First-principles data

Formula	Symmetry	Functional	Result
C13H13NO2	Cc	r2SCAN with spin–orbit coupling	spin splitting ΔEVB 1 meV; spin splitting ΔCB 0.00 meV
Ir2Cs3H9	P63/mmc	r2SCAN with spin–orbit coupling	spin splitting ΔEVB 0.00 meV; valence-band spin-splitting coefficient α 0.00 eV Å; spin splitting ΔCB 0.00 meV; conduction band spin splitting parameter αc 0.00 eV Å
MgH2	Pnma	r2SCAN with spin–orbit coupling	spin splitting ΔEVB 0.00 meV; valence-band spin-splitting coefficient α 0.00 eV Å; spin splitting ΔCB 0.00 meV; conduction band spin splitting parameter αc 0.00 eV Å
Ba2CO3F2	Pbcn	r2SCAN with spin–orbit coupling	spin splitting ΔEVB 0.00 meV; valence-band spin-splitting coefficient α 0.00 eV Å; spin splitting ΔCB 0.00 meV; conduction band spin splitting parameter αc 0.00 eV Å
C2H10BGa	P212121	r2SCAN with spin–orbit coupling	spin splitting ΔEVB 0.00 meV; spin splitting ΔCB 15 meV
Rb5H4Cl	Immm	r2SCAN with spin–orbit coupling	spin splitting ΔEVB 0.00 meV; valence-band spin-splitting coefficient α 0.00 eV Å; spin splitting ΔCB 0.00 meV; conduction band spin splitting parameter αc 0.00 eV Å
TaSr2N3	Cmcm	r2SCAN with spin–orbit coupling	spin splitting ΔEVB 0.00 meV; valence-band spin-splitting coefficient α 0.00 eV Å; spin splitting ΔCB 0.00 meV; conduction band spin splitting parameter αc 0.00 eV Å
PaO2I	Cmcm	r2SCAN with spin–orbit coupling	spin splitting ΔEVB 0.00 meV; valence-band spin-splitting coefficient α 0.00 eV Å; spin splitting ΔCB 0.00 meV; conduction band spin splitting parameter αc 0.00 eV Å